Computed values

Task: estimate the DD-PBE0 result for oxygen vacancy (V_O) in amorphous indium gallium oxide with In:Ga = 1:5 (model 6 (180 atoms/cell)) (remark: a learned potential made the glass; not checked against measurements; corrected for the glass's own relaxation).
Answer: transition level below conduction band (+2/0, between each charge's most stable site) 0.70 eV

Q: What does r²SCAN+rVV10 give for the reaction Si-CH3 + H2 → Si-H + CH4 of one molecule with one Si-CH3 bond in porous organosilicate glass (SiCOH) with two methyl groups to three Si (modelled as Si27C18O45H54) (at one 1.84 Å bond picked for a low transition state, with the attacked Si bonded to 3 O and 1 C, and the leaving C to 3 H and 1 Si at angles of 110°, 111° and 111° to the bond, in the product) (remark: the glass is a bond-switching model)?
A: The Bader charge of the attacked Si is 3.12 e and the Bader charge of the molecule's attacking H is -0.67 e.

Q: What does HSE06-D3(BJ)//r²SCAN+rVV10 give for the reaction O-H* + MoO2Cl2 → O-MoO2Cl* + HCl at a full inhibitor layer of 1,2,4-triazole (bound by triazole + OH* → C2H2N3* + H2O; 3.4 per nm²) on amorphous SiO2 with 4.1 OH per nm² (1.45 nm² cell) (remark: not checked against measurements; one patch of a glass that a learned potential made; the slab has a lower form)?
A: The transition-state energy (relative to the separated reactants) is 1.58 eV, the activation barrier (from the adsorbed state) is 2.73 eV, the reaction energy (from the separated reactants to the adsorbed products) is 1.21 eV and the reaction energy (from the separated reactants to the separated products) is 0.76 eV.

Q: What does B2GP-PLYP-D3(BJ)//ωB97X-D3(BJ) give for SiH₃SiH⁻ formation from gaseous SiH(SiH₃)₂ by electron-induced dipolar dissociation with loss of SiH₃⁺ (remark: not checked against measurements)?
A: The thermochemical threshold energy at 0 K is 9.07 eV.

Task: estimate the LAK + Boltzmann transport with a constant mean free path result for SrAu₅ (P6/mmm) (r2SCAN-optimized geometry) (remark: not checked against measurements).
Answer: transverse orbital magnetoresistance Δρ/ρ (averaged over three axes, with field times mean free path at 100 T nm) 3.8 %, transverse orbital magnetoresistance Δρ/ρ (averaged over three axes, with field times mean free path at 1000 T nm) 65 %, longitudinal orbital magnetoresistance Δρ/ρ (averaged over three axes, with field times mean free path at 100 T nm) 2.0 % and longitudinal orbital magnetoresistance Δρ/ρ (averaged over three axes, with field times mean free path at 1000 T nm) 28 %

Task: estimate the scalar-relativistic LDA result for the phosphorus–germanium neutral-atom pair in isolation (lowest electronic state found, head-on collision, vs. center-of-mass energy) (remark: not checked against measurements).
Answer: distance of closest approach (at 1 eV) 1.565 Å, distance of closest approach (at 3 eV) 1.511 Å, distance of closest approach (at 10 eV) 1.383 Å, distance of closest approach (at 30 eV) 1.190 Å, distance of closest approach (at 100 eV) 0.922 Å and distance of closest approach (at 300 eV) 0.700 Å

Task: estimate the r²SCAN+rVV10 with HSE06 band edges result for a Na-on-Mo substitution in molybdenite (MoS₂) (P6₃/mmc) (remark: a lower state may be missing).
Answer: transition level above valence band (-1/-2) 0.94 eV and transition level below conduction band (-1/-2) 0.54 eV

Task: estimate the LAK ΔSCF on r²SCAN geometries result for a Zr atom (bonded to 8 O at 2.00 to 2.63 Å; bonded to the added O; 3.4 Å into the monoclinic ZrO2(010) from the electrode's outer plane) at interstitial O (1.8 Å into the monoclinic ZrO2(010) from the electrode's outer plane) in a stack of MIM structure with a monoclinic ZrO₂(010) dielectric, TiN(001) electrodes and 5.5 × 10¹⁴ cm⁻² of excess O (remark: atoms' shifts narrowly missed their lab check; one small model of the interface; includes a wider rearrangement of the stack; without the defect, a final state screened by an electron from the metal, up to 1 eV under the poorly screened one; a final state screened by an electron from the metal, up to 1 eV under the poorly screened one).
Answer: core-level Zr 3d binding-energy shift (relative to the same atom without the defect) 0.17 eV

Q: What does B2GP-PLYP-D3(BJ)//ωB97X-D3(BJ) give for e + PO₂Br → Br + PO₂+ + 2e (dissociative ionization, gas phase) (remark: not checked against measurements)?
A: The thermochemical threshold energy at 0 K is 13.48 eV.

Task: estimate the DFT (r2SCAN) result for SiC (P6₃mc) (4H polytype, pure shear stress on the (112̄0) plane in the [0001] direction).
Answer: volume change (at 21% shear strain) -0.3 %, volume change (at 24.5% shear strain) -0.4 %, volume change (at 28% shear strain) -0.5 % and volume change (at 31.5% shear strain) -0.6 %

Q: What does DFT (r2SCAN) give for amorphous In-Ga-Zn-O (In:Ga:Zn = 1:1:2) (remark: a learned potential made the glass)?
A: The mean Bader charge of In is 1.93 e, the mean Bader charge of Ga is 1.93 e, the mean Bader charge of Zn is 1.31 e and the mean Bader charge of O is -1.30 e.

Q: What does DFT (r2SCAN) give for Gd+Ta co-substituted ZrO₂ with the tetragonal P42/nmc structure (cation-site fractions: 3.12% Gd, 3.12% Ta) (cell and ions relaxed to zero stress, single Zr₃₀GdTaO₆₄ SQS cell) (remark: not checked against measurements)?
A: The mean optical permittivity is 5.06.

Task: estimate the ωB97M-V//ωB97X-D3(BJ) result for the gas-phase ion-pair dissociation e⁻ + GeCl(NH₂)₃ → Ge(NH₂)₃⁺ + Cl⁻ + e⁻ (remark: not checked against measurements).
Answer: thermochemical threshold energy at 0 K 6.71 eV

Q: What does B2GP-PLYP-D3(BJ)//ωB97X-D3(BJ) give for the gas-phase ion-pair dissociation e⁻ + CrO(OH) → Cr(OH)⁺ + O⁻ + e⁻ (remark: not checked against measurements)?
A: The thermochemical threshold energy at 0 K is 11.51 eV.

Q: What does B2GP-PLYP-D3(BJ)//ωB97X-D3(BJ) give for the gas-phase dissociation Zr(CH2tBu)Cl3 → ZrCl3 + CH2tBu (remark: not checked against measurements)?
A: The bond dissociation energy at 0 K is 2.96 eV.

Task: estimate the DFT (r2SCAN) result for Sn substituting for Si at the (011) twin boundary in C54 TiSi2 (substituting for Si 1.1 Å from the boundary plane, one solute atom per 1.13 nm², with a the shortest axis and c the longest) (remark: not checked against measurements).
Answer: segregation energy from a substitutional site in bulk TiSi2 (negative if bound) 0.22 eV

Task: estimate the rev-vdW-DF2 result for the reaction CH3NH2* → CH3NH* + H* on Ru/Si-terminated CsCl-type RuSi(110) (remark: not checked against measurements).
Answer: reaction energy (each species adsorbed separately) 0.45 eV

Q: What does ωB97M-V//r²SCAN+rVV10 give for the etch step *Hf + *OH + HI(g) → *Hf-I + H2O(g) (HI turning OH into H2O) on monoclinic HfO₂(1̄11), hydroxylated (2.3 nm⁻² terminal OH, 2.3 nm⁻² bridging OH, 2.3 nm⁻² H₂O) (in-plane supercell area: 1.31 nm2) (remark: not checked against measurements; no saddle was found)?
A: The overall barrier (largest rise from any state to a later one, desorption included) is 1.12 eV.

Q: What does ωB97M-V/SMD//B3LYP-D4 give for the second intermediate in the aqueous cleavage of the Si-O bond of SiF2-O in the ring SiF2O(SiH2O) (a cluster model of strained SiO2) by HF (3 further explicit waters, etchant at 1 mol/L, associative path; at this point: adduct)?
A: The Si-O Wiberg bond order (bond to the leaving group) is 0.58, the intrinsic atomic orbital charge on the central Si is 1.97 e and the intrinsic atomic orbital charge on the leaving O is -1.06 e.

Task: estimate the PBE0-D3(BJ)//ωB97X-D3(BJ) result for the gas-phase dissociation Mo(CO)5(PMe3) → Mo(CO)4(PMe3) + CO (remark: not checked against measurements).
Answer: bond dissociation energy at 0 K 1.81 eV

Task: estimate the DD-PBE0 on HSE06 geometries result for a vacancy of O next to a vacancy of O in hexagonal La2O3 (P-3m1) (charge +1, spin 1/2, on the O site with 6 La at a mean 2.73 Å and the O site with 4 La at a mean 2.39 Å, about Cs symmetry, nucleus: La with 6 O at 2.35 to 2.62 Å, 4.02 Å from the atom with the most spin) (remark: hardly checked against measurements for such a metal; the orbital term is left out, and may be large; the isotropic part lacks core polarization).
Answer: isotropic ¹³⁹La hyperfine coupling a 152 MHz and axial ¹³⁹La hyperfine coupling b (A∥ = a + 2b) 7.88 MHz

Task: estimate the ωB97M-V/SMD//B3LYP-D4 with no outer waters result for the monoanion [Si(C₂O₄)₂(OH)(H₂O)]⁻ in water solution (octahedral, singlet, ligand bound by 4 carboxyl O; ligand, in any protonation state: oxalate).
Answer: lowest Wiberg bond order from Si to the ligand's carboxyl O 0.48, highest Wiberg bond order from Si to the ligand's carboxyl O 0.50, Wiberg bond order from Si to hydroxide 0.67 and Wiberg bond order from Si to water 0.38

Q: What does CCSD(T)//ωB97X-D3(BJ) give for the gas-phase formation of Zr(SiH₃)F₃ and HF from ZrF₄ and SiH₄ by silylation (remark: not checked against measurements; the saddle lies below the separated products; its basis overbinds saddles with such heavy atoms, so the barrier is probably too low)?
A: The activation enthalpy at 298 K (from separated reactants, singlet path) is 204.3 kJ/mol.

Task: estimate the DFT-PBEsol result for YCd₃ (Fm3̄m) (r2SCAN-optimized geometry).
Answer: product ρλ of resistivity and mean free path (constant mean free path) 15.3 ×10⁻¹⁶ Ω m²